* gas-phase reaction SiI3OCH(CH3)2 → CH3CHCH2 + SiI3OH: r2SCAN+rVV10//PBE0-D3(BJ) (remark: not checked against measurements) enthalpy of reaction at 298 K 78.1 kJ mol⁻¹
* c-silicon, defect pair of a substitutional indium impurity and a single vacancy, net spin 2 μB at charge -1 and 1 μB at charge -2: DD-r2SCAN (remark: it has rearranged away from the named sites; the spin is unsure; such values missed their lab check) FWHM at 0 K of the luminescence from hole capture by a centre of charge -2 0.08 eV
* vacuum-separated ZrO₂ (1̄01) slab containing 5 cation layers and constructed from the monoclinic structure (space group P21/c), bare: r2SCAN+rVV10 (remark: not checked against measurements) average cation Bader charge in cation layer 1 from the surface (averaged over both surfaces) 2.59 e, average cation Bader charge in cation layer 2 from the surface (averaged over both surfaces) 2.66 e, average cation Bader charge in cation layer 3 from the surface (averaged over both surfaces) 2.67 e
* low-density amorphous structure of InGaZnO₄ at 5.24 grams per cubic centimetre, O atom (bonded to 2 In and 1 Ga at 1.89 to 2.40 Å), defect-free, quenched sample 1: LAK on r2SCAN geometries (remark: such values missed their lab check; a learned potential made the glass) ¹⁷O quadrupolar coupling constant C_Q -2.84 MHz